{"compound": "NaCaMgFeSi4O12", "space_group": "C2", "method": "derived from displacements and Berry phases for the dielectric response (r2SCAN+U)", "mean frequency of the polar vibrations [cm⁻¹]": 255}